Computed values

Ti2NiSi (P4/mmm) (on the lattice of V2NiSi) was studied in GGA-PBEsol, where its D(E) averaged from about 0.2 eV below to about 0.2 eV above E_F equals 0.807 states/eV per atom, its average electron speed at the Fermi level equals 3.931 10⁵ m/s and its maximum local spin moment equals 0.000 Bohr magnetons.
Ti₃STe₅ (P3m1) (with the lattice vectors of Zr₃STe₅) was studied in HSE, where its D(E) averaged from about 0.2 eV below to about 0.2 eV above E_F equals 0.234 states/eV per atom.
Within WC, MoCuFeAl (P4mm) is found to have a D(E) averaged from about 0.2 eV below to about 0.2 eV above E_F of 0.655 states/eV per atom and an average electron speed at the Fermi level of 3.127 10⁵ m/s.
NiCuTe (F4̄3m) (P = 15 GPa) was studied in MS2, where its D(E) averaged from about 0.2 eV below to about 0.2 eV above E_F equals 0.431 states/eV per atom and its average electron speed at the Fermi level equals 7.059 10⁵ m/s.
Within GGA-PBEsol, Co2NiAl3 (C2/m) (-4.5% biaxial strain in the (001) plane, other dimensions held) is found to have a D(E) averaged from about 0.2 eV below to about 0.2 eV above E_F of 0.376 states/eV per atom, an E_strained − E_unstrained of 68.29 meV atom⁻¹ and an average in-plane stress (tensile positive) of -23.06 GPa.
Within r²SCAN, PdAuZn (Cm) ((001) in-plane biaxial strain of -0.75%) is found to have a D(E) averaged from about 0.2 eV below to about 0.2 eV above E_F of 0.215 states/eV per atom, an E_strained − E_unstrained of 1.130 meV atom⁻¹ and an average in-plane stress (tensile positive) of -1.564 GPa.
Within GGA-PBEsol, Mo₅W₃ (P4/mmm) is found to have a D(E) averaged from about 0.2 eV below to about 0.2 eV above E_F of 0.502 states/eV per atom.
Within MS-B86bl, NbTaAl₆ (C2/m) is found to have a D(E) averaged from about 0.2 eV below to about 0.2 eV above E_F of 0.153 states/eV per atom.
Within r²SCAN, ZrPt₃B (Pm3̄m) is found to have a D(E) averaged from about 0.2 eV below to about 0.2 eV above E_F of 0.830 states/eV per atom.
Within HSE, Ta2BP (P63/mmc) is found to have a D(E) averaged from about 0.2 eV below to about 0.2 eV above E_F of 0.166 states/eV per atom, a Hill shear modulus of 170.5 GPa, an E_Hill of 413.6 GPa, a C11 of 402.1 GPa, a C12 of 128.8 GPa and a C13 of 161.2 GPa.
LaCoGa₃ (I4mm) (with the lattice vectors of LaCoSi₃) was studied in HSE, where its D(E) averaged from about 0.2 eV below to about 0.2 eV above E_F equals 0.538 states/eV per atom.
Within vdW-DF-cx, W2GaC (R3m) is found to have a D(E) averaged from about 0.2 eV below to about 0.2 eV above E_F of 0.611 states/eV per atom and an average electron speed at the Fermi level of 4.437 10⁵ m/s.
ZrRuNiMg (F4̄3m) (with the lattice vectors of ZrRuNiIn) was studied in r²SCAN, where its D(E) averaged from about 0.2 eV below to about 0.2 eV above E_F equals 0.312 states/eV per atom, its average electron speed at the Fermi level equals 3.505 10⁵ m/s and its ⟨ρλ⟩ (orientational average) equals 32.60 10⁻¹⁶ Ω m².
Within SOGGA11, B2 RhHf is found to have a D(E) averaged from about 0.2 eV below to about 0.2 eV above E_F of 0.862 states/eV per atom and an average electron speed at the Fermi level of 5.687 10⁵ m/s.
B20 PtAl was studied in HISS, where its D(E) averaged from about 0.2 eV below to about 0.2 eV above E_F equals 0.153 states/eV per atom.
Within r²SCAN, Ti₄BN₃ (Pm3̄m) (with the lattice vectors of Hf₄BN₃) is found to have a D(E) averaged from about 0.2 eV below to about 0.2 eV above E_F of 0.444 states/eV per atom.